Computed values

When a neutral K interstitial in RbKZnGe in Amm2 (32-atom cell) is calculated with r²SCAN+rVV10 (remark: doubtful), the net spin moment of the cell is 0.250 μB and the largest spin moment on one atom is 0.013 μB.
We ran PBEsol on a neutral Al vacancy (next to 1 P and 3 Sb) in InAl3P3Sb in R3m (32-atom cell) (remark: doubtful) and found that its net spin moment of the cell is 0.276 μB and its largest spin moment on one atom is 0.046 μB.
We ran r2SCAN on Mo substituting for Cu (MoCu) in chalcopyrite CuBS2 (1 in every 10 substituted) and found that its net spin moment of the cell is 1 μB and its largest spin moment on one atom is 0.437 μB.
We ran TPSS on Si substituting for S in PtS in P42/mmc (1 in 16) (remark: doubtful: the moment doesn't fit the electron count, so bands are partly filled on this k-mesh) and found that its net spin moment of the cell is 0.983 μB and its largest spin moment on one atom is 0.076 μB.
When Pt substituting for Au (PtAu) (site 1 of 3) in ScAu3O6 in P-1 (1 in every 9 substituted) is calculated with r²SCAN+rVV10, the net spin moment of the cell is 1 μB and the largest spin moment on one atom is 0.405 μB.
We ran PBEsol+SOC on Ru substituting for Ti (RuTi) in orthorhombic perovskite barium titanate (1 in every 6 substituted) and found that its net spin moment of the cell is 1.987 μB, its largest spin moment on one atom is 1.285 μB and its largest orbital moment on one atom, in size is 0.016 μB.
We ran r2SCAN on a neutral Mg vacancy in CsRbMgSn in Amm2 (32-atom cell) and found that its net spin moment of the cell is 2 μB and its largest spin moment on one atom is 0.310 μB.
When a neutral P vacancy (VP) (site 1 of 5) in In5GaP5As in Pmm2 (cell size N_atoms = 24) is calculated with BLYP (remark: doubtful), the net spin moment of the cell is 0.417 μB and the largest spin moment on one atom is 0.085 μB.
When a neutral Se vacancy (VSe) (next to 2 Cr, 1 Ga and 1 Zn) in Zn2Cr3GaSe8 in R-3m (cell size N_atoms = 28) is calculated with PBEsol (remark: not the ground state; doubtful: the moment doesn't fit the electron count, so bands are partly filled on this k-mesh), the net spin moment of the cell is 18.57 μB and the largest spin moment on one atom is 3.116 μB.
When a neutral Hf vacancy (VHf) (site 1 of 2) in Pb3Hf2SnO9 in P3m1 (cell size N_atoms = 30) is calculated with r2SCAN (remark: doubtful: the moment doesn't fit the electron count, so bands are partly filled on this k-mesh), the net spin moment of the cell is 3.125 μB and the largest spin moment on one atom is 0.977 μB.
We ran WC on a neutral Cr vacancy (4-fold site) in RbCrCl3 in P-1 (30-atom cell) (remark: not the ground state) and found that its net spin moment of the cell is 18 μB and its largest spin moment on one atom is 3.824 μB.
We ran PBEsol on Co substituting for Ag (CoAg) (site 1 of 3) in Y3Ag4InS8 in C2/m (1 in every 8 substituted) (remark: doubtful) and found that its net spin moment of the cell is 2.004 μB.
When Sc substituting for Ba (ScBa) in ordered Ba0.5Ca0.5O in Pnma (1 in every 8 substituted) is calculated with BLYP, the net spin moment of the cell is 0.955 μB and the largest spin moment on one atom is 0.153 μB.
We ran r2SCAN on Mo substituting for Ge (MoGe) in Mg2GeO4 (magnesium orthogermanate) in I41/amd (1 in every 4 substituted) and found that its net spin moment of the cell is 2.002 μB and its largest spin moment on one atom is 1.605 μB.
When Ge substituting for Al (GeAl) (4-fold site) in Ca2Al2O5 (dicalcium aluminate) in Fmmm (1 in every 8 substituted) is calculated with PBEsol, the net spin moment of the cell is 1 μB and the largest spin moment on one atom is 0.171 μB.
When Ti substituting for Sc (TiSc) in a sheet of ScOBr (scandium oxybromide) (1 in every 8 substituted) is calculated with PBEsol+SOC, the net spin moment of the cell is 1 μB, the largest spin moment on one atom is 0.820 μB and the largest orbital moment on one atom, in size is 0.059 μB.